DFT results

With r²SCAN+D3(BJ), we obtain for a neutral Bi-on-Sb antisite defect (site 2 of 4) in Bi<sub>2</sub>Sb<sub>4</sub>SeTe<sub>8</sub> (P3m1) (supercell size: 45 atoms, reference: pure elements) a formation energy of -0.4 eV.